formula	symmetry	theory	result
CaB$_2$ZrO$_6$	R$\bar{3}$c	GGA-PBEsol	c$_{13}$ 76.43 GPa; c$_{33}$ 149.1 GPa; c$_{44}$ 27.64 GPa; ν$_{VRH}$ 0.331; v$_L$ (polycrystal) 6.990 km s⁻¹; isotropic aggregate V$_S$ 3.516 km s⁻¹
HfZrMoRh	P4mm	HSE	c$_{13}$ 109.4 GPa; c$_{33}$ 297.9 GPa; c$_{44}$ 54.32 GPa; ν$_{VRH}$ 0.370; v$_L$ (polycrystal) 4.711 km s⁻¹; isotropic aggregate V$_S$ 2.140 km s⁻¹
BaEu4Ca	P4/mmm	GGA-PBEsol	c$_{13}$ 13.12 GPa; c$_{33}$ 20.07 GPa; c$_{44}$ 15.69 GPa; highest spin moment of any atom 7.308 μ_B; ν$_{VRH}$ 0.246; v$_L$ (polycrystal) 2.242 km s⁻¹
ZnCd$_3$Te$_4$	R3m	GGA-PBEsol	c$_{13}$ 28.90 GPa; c$_{33}$ 74.53 GPa; c$_{44}$ 13.67 GPa; ν$_{VRH}$ 0.337; v$_L$ (polycrystal) 3.308 km s⁻¹; isotropic aggregate V$_S$ 1.639 km s⁻¹
Li$_6$OTe$_2$	P$\bar{3}$m1	GGA-PBEsol	c$_{13}$ 20.66 GPa; c$_{33}$ 52.66 GPa; c$_{44}$ 25.96 GPa; ν$_{VRH}$ 0.244; v$_L$ (polycrystal) 4.283 km s⁻¹; isotropic aggregate V$_S$ 2.493 km s⁻¹
LaLuO3	P-6m2	GGA-PBEsol	c$_{13}$ 52.82 GPa; c$_{33}$ 333.6 GPa; c$_{44}$ 31.52 GPa; ν$_{VRH}$ 0.341; v$_L$ (polycrystal) 5.150 km s⁻¹; isotropic aggregate V$_S$ 2.530 km s⁻¹
RbLuIn2I6	R3	GGA-PBEsol	c$_{13}$ 9.86 GPa; c$_{33}$ 11.56 GPa; c$_{44}$ 4.70 GPa; ν$_{VRH}$ 0.417; v$_L$ (polycrystal) 1.777 km s⁻¹; isotropic aggregate V$_S$ 0.671 km s⁻¹
Pd$_2$PtCu	P4/mmm	N12	c$_{13}$ 165.8 GPa; c$_{33}$ 214.9 GPa; c$_{44}$ 85.86 GPa; ν$_{VRH}$ 0.360; v$_L$ (polycrystal) 4.380 km s⁻¹; isotropic aggregate V$_S$ 2.049 km s⁻¹
Na4BaAs2	R-3m	SG4	c$_{13}$ 13.38 GPa; c$_{33}$ 43.23 GPa; c$_{44}$ 15.14 GPa; ν$_{VRH}$ 0.239; v$_L$ (polycrystal) 3.871 km s⁻¹; isotropic aggregate V$_S$ 2.266 km s⁻¹
BeCd$_2$ZnSe$_4$	R3m	GGA-PBEsol	c$_{13}$ 40.83 GPa; c$_{33}$ 119.0 GPa; c$_{44}$ 17.72 GPa; ν$_{VRH}$ 0.340; v$_L$ (polycrystal) 3.997 km s⁻¹; isotropic aggregate V$_S$ 1.966 km s⁻¹
ZrRu$_2$Zn	P4/mmm	GGA-PBEsol	c$_{13}$ 182.4 GPa; c$_{33}$ 241.3 GPa; c$_{44}$ 105.2 GPa; ν$_{VRH}$ 0.344; v$_L$ (polycrystal) 5.430 km s⁻¹; isotropic aggregate V$_S$ 2.647 km s⁻¹
HfSi$_5$C$_6$	R3	GFN1-xTB (tight binding)	c$_{13}$ 97.46 GPa; c$_{33}$ 340.5 GPa; c$_{44}$ 78.27 GPa; ν$_{VRH}$ 0.281; v$_L$ (polycrystal) 8.187 km s⁻¹; isotropic aggregate V$_S$ 4.520 km s⁻¹
RuSi	P4/nmm	GGA-PBEsol	c$_{13}$ 148.4 GPa; c$_{33}$ 360.2 GPa; c$_{44}$ 91.96 GPa; ν$_{VRH}$ 0.334
Ta$_2$MoLi	P4/mmm	GGA-PBEsol	c$_{13}$ 85.91 GPa; c$_{33}$ 225.7 GPa; c$_{44}$ 51.10 GPa; Drude plasma energy ħω_p averaged over directions 5.546 eV; basal-plane Drude plasma energy ħω_p 5.676 eV; Drude ħω_p (c-axis component) 5.277 eV
YNi$_2$Ge	R$\bar{3}$m	GGA-PBEsol	c$_{13}$ 69.87 GPa; c$_{33}$ 130.4 GPa; c$_{44}$ 27.23 GPa; Drude plasma energy ħω_p averaged over directions 5.640 eV; basal-plane Drude plasma energy ħω_p 6.168 eV; Drude ħω_p (c-axis component) 4.398 eV
FePbF$_6$	R$\bar{3}$	GGA-PBEsol	c$_{13}$ 31.45 GPa; c$_{33}$ 48.89 GPa; c$_{44}$ 42.86 GPa; highest spin moment of any atom 3.350 μ_B; ν$_{VRH}$ 0.260; v$_L$ (polycrystal) 3.859 km s⁻¹